Calculated properties

Within r2SCAN, monoclinic Ge₃O₈Ti (C2/m) is found to have a calculated band gap of 2.1 eV.
Within HSE06, tetragonal sodium copper sulfide NaCuS (P4/nmm) (+3% biaxial strain in the (001) plane, other dimensions held) is found to have a calculated band gap of 1.5 eV.
Within HSE06@PBE, rhombohedral Ge₂MgO₆Zn (R3) (+4.5% biaxial strain in the (0001) plane, other dimensions held) is found to have a calculated band gap of 3.8 eV.
orthorhombic hafnium zirconium chromium nitride Hf₂ZrCrN₄ (Pmm2) was studied in HSE06, where its calculated band gap equals 0.0 eV.